First-principles data

clean W(110), reaction HfCp(NMe2)3 → C11H22HfN3* + H* (by C-H scission; HfCp(NMe2)3 = (cyclopentadienyl)tris(dimethylamido)hafnium) at a full inhibitor layer of butanethiol (bound by BuSH → C4H9* + S* + ½ H2; 2.7 per nm²), 1.48 nm² cell by r²SCAN+rVV10 (remark: an unconfirmed saddle; the inhibitors move aside, over an unknown barrier) => TS bond length of the reacting C–H pair 1.60 Å, TS bond length of the reacting H–W pair 1.82 Å, TS bond length of the reacting C–W pair 2.32 Å
clean Ru(0001), reaction Ru(EtCp)2 → C14H17Ru* + H* (by C-H scission; Ru(EtCp)2 = bis(ethylcyclopentadienyl)ruthenium) at a full inhibitor layer of acetic acid (bound by AcOH → C2H3O2* + ½ H2; 7.6 per nm²), less one molecule per cell,, 1.57 nm² cell by r²SCAN+rVV10 => TS bond length of the reacting C–H pair 1.65 Å, TS bond length of the reacting H–Ru pair 1.59 Å, TS bond length of the reacting C–Ru pair 2.30 Å
clean Mo(110), reaction Mo(PhEt)2 → C16H19Mo* + H* (by C-H scission; Mo(PhEt)2 = bis(ethylbenzene)molybdenum) at a full inhibitor layer of acetic acid (bound by AcOH → C2H3O* + O* + ½ H2; 3.9 per nm²), less one molecule per cell,, 1.54 nm² cell by r²SCAN+rVV10 (remark: an unconfirmed saddle; the inhibitors move aside, over an unknown barrier) => TS bond length of the reacting C–H pair 1.52 Å, TS bond length of the reacting H–Mo pair 1.83 Å, TS bond length of the reacting C–Mo pair 2.44 Å